Simulation summary

crystal & symmetry & functional & remark & mixing energy relative to Mg₂BiPO₆ and Mg₂SbPO₆ in the Cmcm structure [meV/atom] \\
\hline
orthorhombic Mg₄BiSbP₂O₁₂ & Amm2 & rSCAN & doubtful: it includes the strain energy of another functional's geometry & -2.097 \\